Simulation summary

the (111) In3Se2 surface (space group Fdd2) (outermost layer In, subsurface Se and In) was studied in r²SCAN+rVV10, where its WF equals 4.21 eV.

Within r²SCAN with HSE06 band edges, a Ca monovacancy in Ca5(BO3)3F (space group Cm) (site 4b at 0.11 0.38 0.29, in the growth that favours it most) is found to have a defect formation energy at the valence band maximum (q = +2) of 2.83 eV, a defect formation energy at the valence band maximum (q = +1) of 2.96 eV, a defect formation energy at the valence band maximum (q = -1) of 4.35 eV and a defect formation energy at the valence band maximum (q = -2) of 6.29 eV.

A random alloy of SrMo0.75Ru0.25O3 (space group P4/mmm) was studied in r²SCAN+U, where its formation energy per atom equals -2.51 eV atom⁻¹.

Within r2SCAN, the (101) stannite Cu2FeSnS4 surface (outermost layer half a plane of Sn, subsurface S) is found to have a local magnetic moment of the topmost Fe atoms of 3.42 Bohr magnetons.

Within HSE06, a Sb-on-In antisite in ordered In0.5Al0.5Sb (space group I-42d) (remark: further charges may be stable) is found to have a (2+/+) thermodynamic transition level above the valence band edge of 0.37 eV, a (2+/+) thermodynamic transition level below the conduction band edge of 0.96 eV, a (+/0) thermodynamic transition level above the valence band edge of 0.75 eV and a (+/0) thermodynamic transition level below the conduction band edge of 0.58 eV.

The (10-11) surface of NdCo12B6 (space group R-3m) (ending in Nd over 2 Co) was studied in r2SCAN, where its WF equals 3.28 eV.

the (101) UCu2Si2 surface (space group I4/mmm) (outermost layer U, subsurface Cu and, on the other side, outermost layer Cu, subsurface Si) was studied in r2SCAN, where its average surface energy equals 1.80 J m-2 and its half the trace of the mean surface stress tensor (tensile positive) equals 0.4 N/m.

The (100) surface of Ti7P4 (space group C2/m) (ending in Ti over Ti and TiP) was studied in r2SCAN, where its WF equals 3.40 eV.

the (100) zincblende AlAs surface (space group F-43m) (outermost layer half a plane of Al, subsurface As) was studied in r2SCAN, where its surface energy equals 1.21 J m-2.

Substitutional C on the Si site in antifluorite Mg2Si (in the growth that favours it most) was studied in r²SCAN with HSE06 band edges, where its formation energy with the Fermi level at midgap equals 1.66 eV.

A Ti monovacancy in Bi6Ti3TeO18 (space group P1) (site 1a at 0.36 0.04 0.78, in the growth that favours it most) was studied in r²SCAN with HSE06 band edges, where its formation energy with the Fermi level at midgap equals 2.94 eV.

Within r²SCAN+rVV10, the (001) AgMg2GaTe4 surface (space group I-42m) (outermost layer half a plane of Mg, subsurface 2 Te) is found to have an energy of occupied surface states above the valence band maximum of 0.37 eV and a directionally averaged tensile surface stress of 0.2 N/m.